Calculated properties

Compound  Space group  Case  Functional  Remark  Result
zircon-type HfSiO<sub>4</sub>  -  F-La pair (F<sub>O</sub>–La<sub>Hf</sub>), in its lowest form at each charge  hybrid DFT (HSE06)  the supercell may bias an open shell's anisotropy; not checked against measurements  minimum principal component of the elastic dipole tensor, charge state +1, Fermi level at the valence band maximum (positive for expansion) 21.7 eV; elastic dipole P<sub>mid</sub> (intermediate eigenvalue, positive for outward expansion of the crystal), charge +1, E<sub>F</sub> = VBM 27.3 eV; maximum eigenvalue of the elastic dipole tensor P<sub>ij</sub> for q = +1 and E<sub>F</sub> = E<sub>VBM</sub> (positive = expansive) 33.6 eV
beta-Ga<sub>2</sub>O<sub>3</sub>  -  vanadium substitutional on Ga, in its lowest form at each charge  DD-r²SCAN  the supercell may bias an open shell's anisotropy; not checked against measurements  algebraically smallest eigenvalue of P<sub>ij</sub>, the elastic dipole tensor, in the 0 charge state (positive if the crystal expands) 1.9 eV; intermediate eigenvalue of the elastic dipole tensor in charge state 0 (positive for lattice expansion) 2.5 eV; largest principal value of the elastic dipole tensor in charge state 0 (positive for lattice expansion) 3.0 eV
HfZrO4  Pc  Sr on Hf's site next to a vacancy of O, an ordered alloy, in its lowest form at each charge  hybrid DFT (HSE06)  the supercell may bias an open shell's anisotropy; not checked against measurements  minimum principal component of the elastic dipole tensor, charge state -1, Fermi level at the valence band maximum (positive for expansion) 9.5 eV; elastic dipole P<sub>mid</sub> (intermediate eigenvalue, positive for outward expansion of the crystal), charge -1, E<sub>F</sub> = VBM 13.5 eV; maximum eigenvalue of the elastic dipole tensor P<sub>ij</sub> for q = -1 and E<sub>F</sub> = E<sub>VBM</sub> (positive = expansive) 16.3 eV
4H-SiC  P63mc  Cl on C's site next to interstitial N, in its lowest form at each charge  DD-r²SCAN  not checked against measurements  algebraically smallest eigenvalue of P<sub>ij</sub>, the elastic dipole tensor, in the 0 charge state (positive if the crystal expands) 10.6 eV; intermediate eigenvalue of the elastic dipole tensor in charge state 0 (positive for lattice expansion) 10.6 eV; largest principal value of the elastic dipole tensor in charge state 0 (positive for lattice expansion) 50.9 eV
alpha-Al2O3  R-3c  Ga on Al's site next to Y on Al's site, in its lowest form at each charge  DD-r²SCAN  the supercell may bias an open shell's anisotropy; not checked against measurements  minimum principal component of the elastic dipole tensor, charge state +1, Fermi level at the valence band maximum (positive for expansion) 26.8 eV; elastic dipole P<sub>mid</sub> (intermediate eigenvalue, positive for outward expansion of the crystal), charge +1, E<sub>F</sub> = VBM 28.0 eV; maximum eigenvalue of the elastic dipole tensor P<sub>ij</sub> for q = +1 and E<sub>F</sub> = E<sub>VBM</sub> (positive = expansive) 32.7 eV
cubic GaAs  -  Si interstitial defect (Si<sub>i</sub>), in the lowest form on its migration path  DFT (PBEsol)  a rival form or path lies close; the same calculation in r2SCAN missed its lab check  algebraically smallest eigenvalue of P<sub>ij</sub>, the elastic dipole tensor, in the 0 charge state (positive if the crystal expands) 5.9 eV; intermediate eigenvalue of the elastic dipole tensor in charge state 0 (positive for lattice expansion) 8.3 eV; largest principal value of the elastic dipole tensor in charge state 0 (positive for lattice expansion) 17.9 eV
β-Si<sub>3</sub>N<sub>4</sub>  P6<sub>3</sub>/m, no. 176  Hf-Hf pair (Hf<sub>Si</sub>–Hf<sub>Si</sub>), in its lowest form at each charge  DFT (r2SCAN)  not checked against measurements  algebraically smallest eigenvalue of P<sub>ij</sub>, the elastic dipole tensor, in the 0 charge state (positive if the crystal expands) 27.5 eV; intermediate eigenvalue of the elastic dipole tensor in charge state 0 (positive for lattice expansion) 35.9 eV; largest principal value of the elastic dipole tensor in charge state 0 (positive for lattice expansion) 49.7 eV
zinc-blende AlAs  -  O-vacancy pair (O<sub>As</sub>–v<sub>Al</sub>), in its lowest form at each charge  hybrid DFT (HSE06)  not checked against measurements  minimum principal component of the elastic dipole tensor, charge state -2, Fermi level at the valence band maximum (positive for expansion) -19.2 eV; elastic dipole P<sub>mid</sub> (intermediate eigenvalue, positive for outward expansion of the crystal), charge -2, E<sub>F</sub> = VBM -19.2 eV; maximum eigenvalue of the elastic dipole tensor P<sub>ij</sub> for q = -2 and E<sub>F</sub> = E<sub>VBM</sub> (positive = expansive) -9.9 eV
cubic BN  -  Mg-Si pair (Mg<sub>B</sub>–Si<sub>B</sub>), in its lowest form at each charge  hybrid DFT (HSE06)  not checked against measurements  minimum principal component of the elastic dipole tensor, charge state +1, Fermi level at the valence band maximum (positive for expansion) 37.3 eV; elastic dipole P<sub>mid</sub> (intermediate eigenvalue, positive for outward expansion of the crystal), charge +1, E<sub>F</sub> = VBM 43.4 eV; maximum eigenvalue of the elastic dipole tensor P<sub>ij</sub> for q = +1 and E<sub>F</sub> = E<sub>VBM</sub> (positive = expansive) 44.0 eV
wurtzite GaN  P6<sub>3</sub>mc, no. 186  Si-N pair (Si<sub>Ga</sub>–N<sub>i</sub>), in its lowest form at each charge  hybrid DFT (HSE06)  not checked against measurements  algebraically smallest eigenvalue of P<sub>ij</sub>, the elastic dipole tensor, in the 0 charge state (positive if the crystal expands) 2.8 eV; intermediate eigenvalue of the elastic dipole tensor in charge state 0 (positive for lattice expansion) 6.5 eV; largest principal value of the elastic dipole tensor in charge state 0 (positive for lattice expansion) 15.3 eV
diamond cubic Si  Fd-3m, no. 227  Sn-Te pair (Sn<sub>Si</sub>–Te<sub>Si</sub>), in its lowest form at each charge  DD-r²SCAN  -  minimum principal component of the elastic dipole tensor, charge state +1, Fermi level at the valence band maximum (positive for expansion) 11.2 eV; elastic dipole P<sub>mid</sub> (intermediate eigenvalue, positive for outward expansion of the crystal), charge +1, E<sub>F</sub> = VBM 16.3 eV; maximum eigenvalue of the elastic dipole tensor P<sub>ij</sub> for q = +1 and E<sub>F</sub> = E<sub>VBM</sub> (positive = expansive) 16.3 eV
cubic ZnSe  -  Cu substitutional on Zn (Cu<sub>Zn</sub>), in its lowest form at each charge  DD-r²SCAN  not checked against measurements  algebraically smallest eigenvalue of P<sub>ij</sub>, the elastic dipole tensor, in the 0 charge state (positive if the crystal expands) -3.5 eV; intermediate eigenvalue of the elastic dipole tensor in charge state 0 (positive for lattice expansion) -0.3 eV; largest principal value of the elastic dipole tensor in charge state 0 (positive for lattice expansion) -0.3 eV
wurtzite AlN  -  Sc-Si pair (Sc<sub>Al</sub>–Si<sub>Al</sub>), in its lowest form at each charge  hybrid DFT (HSE06)  not checked against measurements  minimum principal component of the elastic dipole tensor, charge state +1, Fermi level at the valence band maximum (positive for expansion) 1.7 eV; elastic dipole P<sub>mid</sub> (intermediate eigenvalue, positive for outward expansion of the crystal), charge +1, E<sub>F</sub> = VBM 4.1 eV; maximum eigenvalue of the elastic dipole tensor P<sub>ij</sub> for q = +1 and E<sub>F</sub> = E<sub>VBM</sub> (positive = expansive) 7.3 eV
cassiterite (SnO<sub>2</sub>)  -  Al-Nb pair (Al<sub>Sn</sub>–Nb<sub>Sn</sub>), in its lowest form at each charge  HSEsol  not checked against measurements  algebraically smallest eigenvalue of P<sub>ij</sub>, the elastic dipole tensor, in the 0 charge state (positive if the crystal expands) -19.0 eV; intermediate eigenvalue of the elastic dipole tensor in charge state 0 (positive for lattice expansion) -14.1 eV; largest principal value of the elastic dipole tensor in charge state 0 (positive for lattice expansion) -9.7 eV
zinc-blende GaP  -  S-vacancy pair (S<sub>P</sub>–v<sub>Ga</sub>), in its lowest form at each charge  DFT (r2SCAN)  the spin is unsure; not checked against measurements  algebraically smallest eigenvalue of P<sub>ij</sub>, the elastic dipole tensor, in the 0 charge state (positive if the crystal expands) -7.0 eV; intermediate eigenvalue of the elastic dipole tensor in charge state 0 (positive for lattice expansion) -7.0 eV; largest principal value of the elastic dipole tensor in charge state 0 (positive for lattice expansion) 0.8 eV
zinc-blende SiGe  F-43m  W on Si's site, an ordered alloy, in its lowest form at each charge  hybrid DFT (HSE06)  the same atoms are lower as another defect; the spin is unsure; not checked against measurements  minimum principal component of the elastic dipole tensor, charge state -1, Fermi level at the valence band maximum (positive for expansion) 2.9 eV; elastic dipole P<sub>mid</sub> (intermediate eigenvalue, positive for outward expansion of the crystal), charge -1, E<sub>F</sub> = VBM 2.9 eV; maximum eigenvalue of the elastic dipole tensor P<sub>ij</sub> for q = -1 and E<sub>F</sub> = E<sub>VBM</sub> (positive = expansive) 4.9 eV
periclase (MgO)  -  Al-vacancy pair (Al<sub>Mg</sub>–v<sub>Mg</sub>), in its lowest form at each charge  DD-r²SCAN  the supercell may bias an open shell's anisotropy; not checked against measurements  algebraically smallest eigenvalue of P<sub>ij</sub>, the elastic dipole tensor, in the 0 charge state (positive if the crystal expands) -3.7 eV; intermediate eigenvalue of the elastic dipole tensor in charge state 0 (positive for lattice expansion) -3.3 eV; largest principal value of the elastic dipole tensor in charge state 0 (positive for lattice expansion) -1.1 eV
cubic Y2O3  Ia-3  Ca on Y's site next to Ge on Y's site, in its lowest form at each charge  DD-r²SCAN  not checked against measurements  algebraically smallest eigenvalue of P<sub>ij</sub>, the elastic dipole tensor, in the 0 charge state (positive if the crystal expands) -10.4 eV; intermediate eigenvalue of the elastic dipole tensor in charge state 0 (positive for lattice expansion) -8.5 eV; largest principal value of the elastic dipole tensor in charge state 0 (positive for lattice expansion) -4.6 eV
α-quartz SiO<sub>2</sub>  -  Sn-F pair (Sn<sub>Si</sub>–F<sub>i</sub>), in its lowest form at each charge  DFT (r2SCAN)  not checked against measurements  minimum principal component of the elastic dipole tensor, charge state -1, Fermi level at the valence band maximum (positive for expansion) 3.6 eV; elastic dipole P<sub>mid</sub> (intermediate eigenvalue, positive for outward expansion of the crystal), charge -1, E<sub>F</sub> = VBM 7.4 eV; maximum eigenvalue of the elastic dipole tensor P<sub>ij</sub> for q = -1 and E<sub>F</sub> = E<sub>VBM</sub> (positive = expansive) 14.0 eV
monoclinic HfO<sub>2</sub>  P2<sub>1</sub>/c, no. 14  Lu-Ti pair (Lu<sub>Hf</sub>–Ti<sub>Hf</sub>), in its lowest form at each charge  HSEsol  not checked against measurements  minimum principal component of the elastic dipole tensor, charge state -1, Fermi level at the valence band maximum (positive for expansion) -4.0 eV; elastic dipole P<sub>mid</sub> (intermediate eigenvalue, positive for outward expansion of the crystal), charge -1, E<sub>F</sub> = VBM 1.4 eV; maximum eigenvalue of the elastic dipole tensor P<sub>ij</sub> for q = -1 and E<sub>F</sub> = E<sub>VBM</sub> (positive = expansive) 4.4 eV
C  Fd-3m, no. 227  Al-N pair (Al<sub>C</sub>–N<sub>C</sub>), in its lowest form at each charge  DD-r²SCAN  -  algebraically smallest eigenvalue of P<sub>ij</sub>, the elastic dipole tensor, in the 0 charge state (positive if the crystal expands) 25.3 eV; intermediate eigenvalue of the elastic dipole tensor in charge state 0 (positive for lattice expansion) 28.3 eV; largest principal value of the elastic dipole tensor in charge state 0 (positive for lattice expansion) 28.3 eV
rutile GeO2  P42/mnm  Al on Ge's site next to N on O's site, in its lowest form at each charge  DD-r²SCAN  depends on the cell's size; not checked against measurements  minimum principal component of the elastic dipole tensor, charge state +4, Fermi level at the valence band maximum (positive for expansion) 15.3 eV; elastic dipole P<sub>mid</sub> (intermediate eigenvalue, positive for outward expansion of the crystal), charge +4, E<sub>F</sub> = VBM 21.7 eV; maximum eigenvalue of the elastic dipole tensor P<sub>ij</sub> for q = +4 and E<sub>F</sub> = E<sub>VBM</sub> (positive = expansive) 36.2 eV
hexagonal La<sub>2</sub>O<sub>3</sub>  -  Y-O pair (Y<sub>La</sub>–O<sub>i</sub>), in its lowest form at each charge  DD-r²SCAN  not checked against measurements  minimum principal component of the elastic dipole tensor, charge state +2, Fermi level at the valence band maximum (positive for expansion) 10.7 eV; elastic dipole P<sub>mid</sub> (intermediate eigenvalue, positive for outward expansion of the crystal), charge +2, E<sub>F</sub> = VBM 11.0 eV; maximum eigenvalue of the elastic dipole tensor P<sub>ij</sub> for q = +2 and E<sub>F</sub> = E<sub>VBM</sub> (positive = expansive) 13.4 eV
rhombohedral AlLaO<sub>3</sub>  -  Ar interstitial defect (Ar<sub>i</sub>), in the lowest form on its migration path  DFT (PBEsol)  rough, as the host's stress is far from linear; a rival form or path lies close; not checked against measurements  algebraically smallest eigenvalue of P<sub>ij</sub>, the elastic dipole tensor, in the 0 charge state (positive if the crystal expands) 25.9 eV; intermediate eigenvalue of the elastic dipole tensor in charge state 0 (positive for lattice expansion) 34.6 eV; largest principal value of the elastic dipole tensor in charge state 0 (positive for lattice expansion) 40.4 eV
zinc-blende InP  F-43m  As on P's site next to a vacancy of P, in the lowest form on its migration path  DFT (r2SCAN)  a rival form or path lies close; this method missed its lab check  minimum principal component of the elastic dipole tensor, charge state -1, Fermi level at the valence band maximum (positive for expansion) -12.4 eV; elastic dipole P<sub>mid</sub> (intermediate eigenvalue, positive for outward expansion of the crystal), charge -1, E<sub>F</sub> = VBM -12.4 eV; maximum eigenvalue of the elastic dipole tensor P<sub>ij</sub> for q = -1 and E<sub>F</sub> = E<sub>VBM</sub> (positive = expansive) -1.2 eV
monoclinic ZrO<sub>2</sub>  -  Nb-O pair (Nb<sub>Zr</sub>–O<sub>i</sub>), in its lowest form at each charge  DFT (r2SCAN)  the supercell may bias an open shell's anisotropy; not checked against measurements  minimum principal component of the elastic dipole tensor, charge state -2, Fermi level at the valence band maximum (positive for expansion) -3.0 eV; elastic dipole P<sub>mid</sub> (intermediate eigenvalue, positive for outward expansion of the crystal), charge -2, E<sub>F</sub> = VBM 0.1 eV; maximum eigenvalue of the elastic dipole tensor P<sub>ij</sub> for q = -2 and E<sub>F</sub> = E<sub>VBM</sub> (positive = expansive) 6.7 eV
anatase TiO<sub>2</sub>  -  Zn interstitial defect (Zn<sub>i</sub>), in the lowest form on its migration path  DFT (PBEsol)  not checked against measurements  minimum principal component of the elastic dipole tensor, charge state +2, Fermi level at the valence band maximum (positive for expansion) 7.3 eV; elastic dipole P<sub>mid</sub> (intermediate eigenvalue, positive for outward expansion of the crystal), charge +2, E<sub>F</sub> = VBM 10.0 eV; maximum eigenvalue of the elastic dipole tensor P<sub>ij</sub> for q = +2 and E<sub>F</sub> = E<sub>VBM</sub> (positive = expansive) 16.4 eV
sinoite (Si<sub>2</sub>N<sub>2</sub>O)  -  Hf interstitial defect (Hf<sub>i</sub>), in the lowest form on its migration path  DFT (r2SCAN)  the supercell may bias an open shell's anisotropy; not checked against measurements  minimum principal component of the elastic dipole tensor, charge state +2, Fermi level at the valence band maximum (positive for expansion) -6.5 eV; elastic dipole P<sub>mid</sub> (intermediate eigenvalue, positive for outward expansion of the crystal), charge +2, E<sub>F</sub> = VBM 0.7 eV; maximum eigenvalue of the elastic dipole tensor P<sub>ij</sub> for q = +2 and E<sub>F</sub> = E<sub>VBM</sub> (positive = expansive) 8.2 eV
alpha-BeO  -  Cr interstitial defect (Cr<sub>i</sub>), in the lowest form on its migration path  DFT (r2SCAN)  a rival form or path lies close; the supercell may bias an open shell's anisotropy; not checked against measurements  minimum principal component of the elastic dipole tensor, charge state +3, Fermi level at the valence band maximum (positive for expansion) 17.7 eV; elastic dipole P<sub>mid</sub> (intermediate eigenvalue, positive for outward expansion of the crystal), charge +3, E<sub>F</sub> = VBM 17.7 eV; maximum eigenvalue of the elastic dipole tensor P<sub>ij</sub> for q = +3 and E<sub>F</sub> = E<sub>VBM</sub> (positive = expansive) 44.8 eV
θ-TaN  P-6m2  Re on Ta's site next to a vacancy of Ta, in the lowest form on its migration path  RPBE  a rival form or path lies close; not checked against measurements  lowest principal elastic dipole moment (positive sign: defect expands the lattice) -23.3 eV; intermediate principal elastic dipole component (sign convention: positive = expansive) -9.6 eV; maximum eigenvalue of the elastic dipole tensor P<sub>ij</sub> (positive = expansive) -6.3 eV
bixbyite In<sub>2</sub>O<sub>3</sub>  -  Hf-vacancy pair (Hf<sub>In</sub>–v<sub>In</sub>), in its lowest form at each charge  DD-r²SCAN  not checked against measurements  minimum principal component of the elastic dipole tensor, charge state -2, Fermi level at the valence band maximum (positive for expansion) 3.0 eV; elastic dipole P<sub>mid</sub> (intermediate eigenvalue, positive for outward expansion of the crystal), charge -2, E<sub>F</sub> = VBM 4.5 eV; maximum eigenvalue of the elastic dipole tensor P<sub>ij</sub> for q = -2 and E<sub>F</sub> = E<sub>VBM</sub> (positive = expansive) 9.9 eV
diamond-cubic Ge  -  In-N pair (In<sub>Ge</sub>–N<sub>Ge</sub>), in its lowest form at each charge  hybrid DFT (HSE06)  -  algebraically smallest eigenvalue of P<sub>ij</sub>, the elastic dipole tensor, in the 0 charge state (positive if the crystal expands) -8.0 eV; intermediate eigenvalue of the elastic dipole tensor in charge state 0 (positive for lattice expansion) -8.0 eV; largest principal value of the elastic dipole tensor in charge state 0 (positive for lattice expansion) -6.5 eV